Simulation summary

BEEF-vdW gives Cu<sub>As</sub><sup>0</sup> (next to 3 Ni) in Sr<sub>2</sub>NiCuAs<sub>2</sub> (P-6m2) (24-atom supercell) (remark: doubtful) a N(E) within ~0.4 eV of E<sub>F</sub> of 0.440 states/eV per atom. DFT-PBEsol gives Se substituting for O (site 1 of 4) in Ba2Nb5O9 (P4/mmm) (1 in 18) a N(E) within ~0.4 eV of E<sub>F</sub> of 0.291 states/eV per atom.